Calculated properties

Within HSE06 band edges on the r²SCAN+rVV10 line-up, a short-circuited Ir(001)/BaTiO<sub>3</sub>(001)/Ir(001) capacitor with a tetragonal P4mm film (17 cation planes thick, ending in BaO, fcc Ir strained to fit the film, abrupt single-domain model) (remark: this method missed its lab check; carriers spilled into the film in r2SCAN+rVV10, so barriers and fields reflect a pinned band edge, not the interface) is found to have an electron barrier (interface that the polarization points away from) of 0.10 eV, an electron barrier (interface that the polarization points toward) of 1.19 eV, a hole barrier (interface that the polarization points away from) of 3.25 eV and a hole barrier (interface that the polarization points toward) of 2.16 eV.
the gas-phase reaction CoF2 + H2 → CoHF + HF was studied in transition-state theory on r²SCAN-D4//PBE0-D3(BJ) (remark: not checked against measurements; the saddle lies below the separated products; the program warned about an electronic state; oxidative addition wasn't searched), where its log10 of the rate per molecule in s⁻¹ under 100 Pa of the co-reactant (200 °C) equals -4.4, its log10 of the rate per molecule in s⁻¹ under 100 Pa of the co-reactant (300 °C) equals -2.7 and its log10 of the rate per molecule in s⁻¹ under 100 Pa of the co-reactant (400 °C) equals -1.6.